Crystal & Theory & Remark & Result \\
\hline
fluorinated wurtzite ZnO(10-10), with 11.9 F per nm² & r²SCAN on r²SCAN+rVV10 geometries & the surface is metastable, as it has a lower form & electronic relative permittivity at the centre of a thin slab, normal to its plane 4.3 \\
amorphous In-Sn-O (In:Sn = 9:1) & DD-PBE0 & a learned potential made the glass; not checked against measurements & high-frequency dielectric constant 4.14 \\
bare (010) face of beta-Ga2O3 & r²SCAN on r²SCAN+rVV10 geometries & the surface is metastable, as it has a lower form & electronic relative permittivity at the centre of a thin slab, normal to its plane 3.9 \\
amorphous InGaZnO4 of low density (4.75 g/cm³) & DD-PBE0 & a learned potential made the glass & high-frequency dielectric constant 2.97 \\
bare diamond(100), with symmetric dimers (2×1) & r²SCAN on r²SCAN+rVV10 geometries & - & electronic relative permittivity at the centre of a thin slab, normal to its plane 6.2 \\
AlN(0001) surface with 3/4 of the topmost Al atoms terminated by OH and the remaining 1/4 by H2O & r²SCAN on r²SCAN+rVV10 geometries & the slab has an unscreened polarization field; the surface is metastable, as it has a lower form & electronic relative permittivity at the centre of a thin slab, normal to its plane 4.3 \\
InP(100)-(2×2), ending in P dimers with one H each & r²SCAN on r²SCAN+rVV10 geometries & - & electronic relative permittivity at the centre of a thin slab, normal to its plane 9.8 \\
a-InGaZnO_x (In:Ga:Zn = 2:3:1) & DD-PBE0 & a learned potential made the glass & high-frequency dielectric constant 3.55 \\